Computed values

When B2PN (I-42d, #122) is calculated with WC, the directionally averaged hole effective mass (harmonic mean) is 0.755 mₑ.
When TiWO5 (C2/c, #15) is calculated with DFT-LDA, the directionally averaged hole effective mass (harmonic mean) is 2.413 mₑ.
We ran DFT (PBEsol) on SnZrO3 (P4mm) and found that its directionally averaged hole effective mass (harmonic mean) is 0.496 mₑ.
When MgCdPb2O4 (Pmm2, #25) is calculated with DFT-LDA, the directionally averaged hole effective mass (harmonic mean) is 0.820 mₑ.
We ran optB88-vdW on C10H6O6 (C2/c, #15) (under 1.5 GPa pressure) (remark: doubtful) and found that its directionally averaged hole effective mass (harmonic mean) is 2.465 mₑ.
We ran hybrid DFT (HSE06) on RbMg3CdP3 (Pmm2, #25) (remark: doubtful) and found that its directionally averaged hole effective mass (harmonic mean) is 0.852 mₑ.
When Cs2GeClBr3 (Immm, #71) ((001) biaxial strain, ε = -3%) is calculated with DFT (PBEsol), the directionally averaged hole effective mass (harmonic mean) is 0.113 mₑ, the strain energy Es is 11.29 meV atom⁻¹ and the mean biaxial stress (tension positive) is -1.768 GPa.
We ran DFT (r2SCAN) on rutile SnO2 and found that its directionally averaged hole effective mass (harmonic mean) is 1.426 mₑ.
We ran DFT (PBEsol) on ScAgO2 (P63/mmc) and found that its directionally averaged hole effective mass (harmonic mean) is 1.470 mₑ, its arithmetic mean of the Voigt and Reuss shear moduli is 40.18 GPa, its E_VRH is 109.8 GPa, its elastic tensor component C11 is 210.7 GPa and its elastic tensor component C12 is 69.36 GPa.
We ran DFT (PBEsol) on Mg3ZnPb2S4Se2 (P1, #1) (ε_biax = +1.5% in the (001) plane, all other strains zero) and found that its directionally averaged hole effective mass (harmonic mean) is 1.195 mₑ, its strain energy Es is 3.456 meV atom⁻¹ and its mean biaxial stress (tension positive) is 1.459 GPa.
We ran AM05 on MgLaLuO4 (Aem2, #39) (under 6 GPa pressure) (remark: doubtful) and found that its directionally averaged hole effective mass (harmonic mean) is 1.775 mₑ.
When Cs2SrS2O8 (R-3m, #166) is calculated with DFT (PBEsol) (remark: doubtful), the directionally averaged hole effective mass (harmonic mean) is 7.555 mₑ.
We ran DFT (r2SCAN) on BeCd5Te6 (P3m1) (+1.2% biaxial strain in the (11-20) plane) and found that its directionally averaged hole effective mass (harmonic mean) is 0.290 mₑ, its strain energy Es is 1.786 meV atom⁻¹ and its mean biaxial stress (tension positive) is 0.801 GPa.
We ran DFT (PBEsol) on Cu2In2SiGeSe8 (C2) and found that its directionally averaged hole effective mass (harmonic mean) is 0.268 mₑ.
When CsMg3CdP3 (Pmm2, #25) is calculated with mBEEF, the directionally averaged hole effective mass (harmonic mean) is 1.394 mₑ.
When MgHF (Pmn21) is calculated with vdW-DF-C09, the directionally averaged hole effective mass (harmonic mean) is 1.299 mₑ.